First-principles data

Formula & Symmetry & System & Method & Mean initial-state estimate of the N 1s binding energy [eV] & Range of the initial-state estimates of N 1s over the sites [eV] \\
\hline
Sc$_4$ZnN$_3$ & P6$_3$/mmc & element: N & r²SCAN, initial state alone & 395.98 & 0.16 \\